Simulation summary

| formula | system | functional | remark | result |
|---|---|---|---|---|
| wurtzite Al0.67Sc0.33N with La on 16.7% of the cation sites | (0001) film at +1% biaxial strain, one quasi-random Al24Sc16La8N48 cell | r²SCAN+rVV10 | - | effective coordination number of Al 3.9; mean bond length of Al 1.927 Å; effective coordination number of Sc 4.1; mean bond length of Sc 2.120 Å; effective coordination number of La 4.2; mean bond length of La 2.385 Å |
| Si(111) with one F on each top Si atom | etch step (*Si)3SiF + F2(g) → (*Si)2SiF2 + *SiF (F2 breaking the Si-Si back bond), 1.15 nm² slab cell | r²SCAN+rVV10 | - | zero-point correction to the reaction energy (from the separated reactants to the product) 0.08 eV |
| freestanding Hf0.5Zr0.5O2 membrane with (001) faces and 6 cation layers, derived from the tetragonal P42/nmc polymorph | indices defined for lattice constants 3.6, 3.6, 5.2 Å, hafnium and zirconium occupying alternate planes, double-sided adsorption with 1 HCl per side in a 26 Å² cell | HSE06 on r²SCAN+rVV10 geometries | not checked against measurements; the film left that phase as it relaxed, and what it became depends on the search; sensitive to the arrangement of H; the k-mesh can miss a band edge | ionisation energy (mean of both faces) 8.55 eV; electron affinity (mean of both faces) 3.60 eV; computed band gap (counting any surface states) 4.94 eV |
| AlH(CH3)2Cl(ads) → AlH(CH3)Cl(ads) + CH3(ads) on Al3Ta(110) with Al termination | - | rev-vdW-DF2 | this method missed its lab check | activation barrier from the adsorbed reactant 0.57 eV |